Relaxed structures from a DFT study of these cases:
- perovskite CaTiO3 with 2 K for Ca and 2 Ta for Ti in 8 formula units; one quasi-random cell, stress-free
- perovskite KTaO3; stress-free

They can include metastable forms, forms that only their symmetry keeps from distorting, and reference structures, such as a clean host or a free molecule. Many lattices were held, and may come from another functional. Learned potentials proposed many of the starting structures, and made any amorphous part.

A crystal, started in the perovskite structure (Ca3KTaTi3O12), loosely relaxed in PBEsol with the lattice free:
{"group": "Cc", "cell": {"a": 10.913, "b": 10.899, "c": 7.739, "beta": 90.21}, "sites": [["Ca", "4a", 0.2482, 0.2379, 0.5385], ["Ca", "4a", 0.2506, 0.2373, 0.9948], ["Ca", "4a", 0.4875, 0.0024, 0.4805], ["K", "4a", 0.0065, 0.0015, 0.0068], ["O", "4a", 0.0371, 0.2665, 0.4902], ["O", "4a", 0.1075, 0.3947, 0.1949], ["O", "4a", 0.1251, 0.1229, 0.7609], ["O", "4a", 0.1379, 0.3646, 0.7959], ["O", "4a", 0.1439, 0.142, 0.2186], ["O", "4a", 0.2457, 0.4541, 0.4931], ["O", "4a", 0.2618, 0.0258, 0.4926], ["O", "4a", 0.361, 0.3593, 0.1983], ["O", "4a", 0.3671, 0.1364, 0.777], ["O", "4a", 0.3826, 0.3805, 0.7734], ["O", "4a", 0.3959, 0.1065, 0.2121], ["O", "4a", 0.4644, 0.2472, 0.4891], ["Ta", "4a", 0.2509, 0.4978, 0.2487], ["Ti", "4a", 0.0032, 0.2538, 0.2595], ["Ti", "4a", 0.2475, 0.0045, 0.2534], ["Ti", "4a", 0.4958, 0.2474, 0.2581]]}

A crystal, started in the perovskite structure (Ca3KTaTi3O12), relaxed in PBEsol with the lattice free:
{"group": "Cc", "cell": {"a": 10.906, "b": 10.896, "c": 7.771, "beta": 90.06}, "sites": [["Ca", "4a", 0.2525, 0.2381, 0.0121], ["Ca", "4a", 0.2548, 0.239, 0.5476], ["Ca", "4a", 0.4918, 0.0002, 0.527], ["K", "4a", 0.0099, 0.0004, 0.4957], ["O", "4a", 0.042, 0.2659, 0.4961], ["O", "4a", 0.1102, 0.3944, 0.79], ["O", "4a", 0.127, 0.1235, 0.2254], ["O", "4a", 0.1349, 0.3693, 0.1876], ["O", "4a", 0.1456, 0.1425, 0.776], ["O", "4a", 0.2492, 0.4546, 0.5004], ["O", "4a", 0.2634, 0.0284, 0.4989], ["O", "4a", 0.3611, 0.3579, 0.7871], ["O", "4a", 0.3725, 0.1318, 0.2067], ["O", "4a", 0.3826, 0.3784, 0.212], ["O", "4a", 0.3949, 0.11, 0.7752], ["O", "4a", 0.4669, 0.2474, 0.496], ["Ta", "4a", 0.2536, 0.4973, 0.2579], ["Ti", "4a", 0.0089, 0.2554, 0.2681], ["Ti", "4a", 0.252, 0.0058, 0.2645], ["Ti", "4a", 0.4992, 0.2475, 0.2682]]}

A crystal, started in the perovskite structure (Ca3KTaTi3O12), relaxed in r2SCAN+rVV10 with the lattice free:
{"group": "Cc", "cell": {"a": 10.92, "b": 10.91, "c": 7.756, "beta": 90.04}, "sites": [["Ca", "4a", 0.2528, 0.238, 0.0108], ["Ca", "4a", 0.2546, 0.2383, 0.5409], ["Ca", "4a", 0.4925, 0.0003, 0.0257], ["K", "4a", 0.0098, 0.0002, 0.4959], ["O", "4a", 0.0406, 0.2665, 0.4968], ["O", "4a", 0.1107, 0.3942, 0.7913], ["O", "4a", 0.1271, 0.1237, 0.2281], ["O", "4a", 0.1352, 0.3693, 0.1896], ["O", "4a", 0.1454, 0.1423, 0.7743], ["O", "4a", 0.2488, 0.4548, 0.5008], ["O", "4a", 0.2632, 0.0262, 0.4996], ["O", "4a", 0.3613, 0.3582, 0.7875], ["O", "4a", 0.3722, 0.1324, 0.2106], ["O", "4a", 0.3825, 0.3788, 0.2132], ["O", "4a", 0.3946, 0.1103, 0.7748], ["O", "4a", 0.4681, 0.2485, 0.4969], ["Ta", "4a", 0.2537, 0.4977, 0.2574], ["Ti", "4a", 0.0084, 0.255, 0.2672], ["Ti", "4a", 0.2518, 0.005, 0.2634], ["Ti", "4a", 0.4995, 0.2478, 0.2676]]}

A crystal, started in the perovskite structure (Ca3KTaTi3O12), relaxed in LDA with the lattice free:
{"group": "Cc", "cell": {"a": 10.804, "b": 10.802, "c": 7.667, "beta": 90.02}, "sites": [["Ca", "4a", 0.2529, 0.2378, 0.0116], ["Ca", "4a", 0.255, 0.238, 0.5448], ["Ca", "4a", 0.492, 0.0007, 0.0273], ["K", "4a", 0.0103, 0, 0.4938], ["O", "4a", 0.0425, 0.2672, 0.4981], ["O", "4a", 0.1083, 0.3961, 0.7927], ["O", "4a", 0.1259, 0.1231, 0.2262], ["O", "4a", 0.1352, 0.3688, 0.1853], ["O", "4a", 0.1463, 0.1435, 0.7762], ["O", "4a", 0.2494, 0.4522, 0.5008], ["O", "4a", 0.2632, 0.0278, 0.5009], ["O", "4a", 0.3602, 0.3562, 0.7895], ["O", "4a", 0.3713, 0.1329, 0.2081], ["O", "4a", 0.3838, 0.379, 0.2102], ["O", "4a", 0.3957, 0.1084, 0.7762], ["O", "4a", 0.4665, 0.2487, 0.4981], ["Ta", "4a", 0.2536, 0.4975, 0.2565], ["Ti", "4a", 0.0087, 0.2549, 0.2663], ["Ti", "4a", 0.2525, 0.005, 0.2631], ["Ti", "4a", 0.4999, 0.2476, 0.2668]]}
